We ran GGA-PBEsol on Al and found that its average DOS within approximately ±0.2 eV of the Fermi level is 0.392 states/eV per atom and its mean Fermi velocity ⟨v_F⟩ is 14.90 10⁵ m/s. We ran GGA-PBE on the (0001) face of A7 Sb (7.4 Å film) (remark: doubtful) and found that its average DOS within approximately ±0.2 eV of the Fermi level is 0.092 states/eV per atom. When the (11-20) surface of Ga2CO (R3m) (4.9 Å film) is calculated with WC (remark: doubtful), the average DOS within approximately ±0.2 eV of the Fermi level is 0.129 states/eV per atom. We ran DFT-LDA on the (010) face of FeB-type YPt (Pnma) (9.0 Å film) and found that its average DOS within approximately ±0.2 eV of the Fermi level is 0.600 states/eV per atom. We ran GGA-PBEsol on intermetallic PdAuSn₈ (C222) (remark: doubtful) and found that its average DOS within approximately ±0.2 eV of the Fermi level is 0.422 states/eV per atom. We ran GGA-PBEsol on the (010) face of intermetallic W₃Ag (Cmmm) (4.4 Å film) and found that its average DOS within approximately ±0.2 eV of the Fermi level is 1.041 states/eV per atom. We ran GGA-PBEsol on the (10-10) surface of MnBi (P63/mmc) (14.6 Å film) and found that its average DOS within approximately ±0.2 eV of the Fermi level is 0.492 states/eV per atom, its spin polarization ratio near the Fermi energy is -2.72 % and its max. atomic spin moment m_s is 3.524 μ_B. We ran GGA-PBE on the (010) face of intermetallic WTa₂ (Fmmm) (11.5 Å film) and found that its average DOS within approximately ±0.2 eV of the Fermi level is 0.988 states/eV per atom. When the (112̄0) face of intermetallic CoRhAl (P3m1) (4.0 Å film) is calculated with AM05, the average DOS within approximately ±0.2 eV of the Fermi level is 1.210 states/eV per atom, the spin polarization ratio near the Fermi energy is -51.35 % and the max. atomic spin moment m_s is 1.643 μ_B. When the (111) face of intermetallic HgAg₃ (Pm3̄m) (4.7 Å film) is calculated with DFT-LDA, the average DOS within approximately ±0.2 eV of the Fermi level is 0.399 states/eV per atom. When the (001) face of B1 ZrN (13.7 Å film) is calculated with revPBE, the average DOS within approximately ±0.2 eV of the Fermi level is 0.298 states/eV per atom. We ran GGA-PBEsol on intermetallic Fe₃Ni₂ (I4/mmm) and found that its average DOS within approximately ±0.2 eV of the Fermi level is 0.660 states/eV per atom, its spin polarization ratio near the Fermi energy is -34.91 % and its max. atomic spin moment m_s is 2.632 μ_B. Experiment gives Fe0.6Ni0.4 (alloy, Fm-3m) an ordered moment of 2.44 μB (polycrystal, for Fe, 298 K, disordered, neutron scattering). When the (001) surface of TaGe2 (Fddd) (4.4 Å film) is calculated with GGA-PBE, the average DOS within approximately ±0.2 eV of the Fermi level is 0.562 states/eV per atom. When a (101̄0) slab of zirconium germanide (ZrGe) (about 10 Å thick, with Al for the outermost Ge) is calculated with GGA-PBE (remark: doubtful), the average DOS within approximately ±0.2 eV of the Fermi level is 0.753 states/eV per atom. When the (111) face of B32 LiZn (3.6 Å film) is calculated with DFT-LDA, the average DOS within approximately ±0.2 eV of the Fermi level is 0.499 states/eV per atom. When the (001) surface of Ta2NbC3 (Immm) (14.3 Å film) is calculated with GGA-PBEsol, the average DOS within approximately ±0.2 eV of the Fermi level is 0.413 states/eV per atom. We ran GGA-PBE on the (001) face of C54 TiGe₂ (Fddd) (13.2 Å film) and found that its average DOS within approximately ±0.2 eV of the Fermi level is 0.719 states/eV per atom. When the (112̄0) face of intermetallic MoRh (P6̄m2) (5.5 Å film) is calculated with GGA-PBEsol, the average DOS within approximately ±0.2 eV of the Fermi level is 1.157 states/eV per atom. When a sheet of In2GaTe4 (P3m1) (2 layers) is calculated with DFT-LDA, the average DOS within approximately ±0.2 eV of the Fermi level is 0.468 states/eV per atom. We ran DFT-LDA on a (111) slab of K (about 12 Å thick, with Cs for the outermost K) (remark: doubtful) and found that its average DOS within approximately ±0.2 eV of the Fermi level is 1.043 states/eV per atom. We ran GGA-PBEsol on the (11-20) surface of Ca2N (R-3m) (5.3 Å film) and found that its average DOS within approximately ±0.2 eV of the Fermi level is 0.612 states/eV per atom. We ran GGA-PBE on the (101̄0) face of ordered Sn₀.₅Ge₀.₅ (P6₃/mmc) (10.1 Å film) and found that its average DOS within approximately ±0.2 eV of the Fermi level is 0.429 states/eV per atom. When the (001) surface of FeB-type TiSi (Pnma) (9.9 Å film) is calculated with PW91, the average DOS within approximately ±0.2 eV of the Fermi level is 0.851 states/eV per atom. We ran r2SCAN meta-GGA on the (101̄0) face of hafnium titanium carbide (HfTi₂C₃) (P3̄m1) (5.5 Å film) and found that its average DOS within approximately ±0.2 eV of the Fermi level is 0.686 states/eV per atom. We ran DFT-LDA on a (010) slab of intermetallic WRe (about 9 Å thick ({110} on the underlying cubic axes)) and found that its average DOS within approximately ±0.2 eV of the Fermi level is 1.082 states/eV per atom. When the (11-20) surface of theta-TaN (P-6m2) (7.3 Å film) is calculated with GGA-PBEsol, the average DOS within approximately ±0.2 eV of the Fermi level is 0.536 states/eV per atom. When the (101̄0) face of Ru (11.7 Å film) is calculated with PBE+rVV10L, the average DOS within approximately ±0.2 eV of the Fermi level is 1.151 states/eV per atom. When the (111) surface of simple cubic Ge (Pm-3m) (9.2 Å film) is calculated with GGA-PBE, the average DOS within approximately ±0.2 eV of the Fermi level is 0.694 states/eV per atom. We ran GGA-PBE on the (010) surface of Na2CuO2 (Immm) (4.5 Å film) and found that its average DOS within approximately ±0.2 eV of the Fermi level is 0.269 states/eV per atom, its spin polarization ratio near the Fermi energy is 31.27 % and its max. atomic spin moment m_s is 0.403 μ_B. When intermetallic Ni₃Sn₄ (C2/m) is calculated with DFT-LDA, the average DOS within approximately ±0.2 eV of the Fermi level is 0.450 states/eV per atom. We ran GGA-PBEsol on the (010) face of WSiGe (Pmmn) (4.0 Å film) and found that its average DOS within approximately ±0.2 eV of the Fermi level is 1.089 states/eV per atom. When the (111) face of Au (16.5 Å film) is calculated with revPBE+D3(BJ), the average DOS within approximately ±0.2 eV of the Fermi level is 0.300 states/eV per atom.